{"formula": "Ho(10-10) (P63/mmc)/Ba2HfS4(001) (I4/mmm) Schottky contact", "xc": "r²SCAN+rVV10 with HSE06 band edges", "remark": "this method failed a lab check: a barrier's change between two metals on one substrate; 4f levels left out", "n-type SBH [eV]": -1.24, "p-type SBH [eV]": 2.87}
{"formula": "TaO2(100) (P42/mnm)/Ag3PS4(010) (Pmn21) Schottky contact", "xc": "r²SCAN+rVV10 with HSE06 band edges", "remark": "this method failed a lab check: a barrier's change between two metals on one substrate", "n-type SBH [eV]": 1.04, "p-type SBH [eV]": 1.25}